Computed values

r²SCAN+rVV10 predicts that the reaction O-H* + SiMe3(NC4H8) → O-SiMe2(NC4H8)* + CH4 (first ligand exchange) on amorphous SiO2 surface bearing 4.1 OH groups per nm² (surface cell area 1.45 nm²) (remark: one patch of a glass that a learned potential made; the reference surface relaxed to a lower form) has a Bader charge of the reacting O atom at the transition state of -1.53 e, a Bader charge of the reacting H atom at the transition state of 0.41 e, a Bader charge of the reacting Si atom at the transition state of 2.97 e and a Bader charge of the reacting C atom at the transition state of -0.64 e.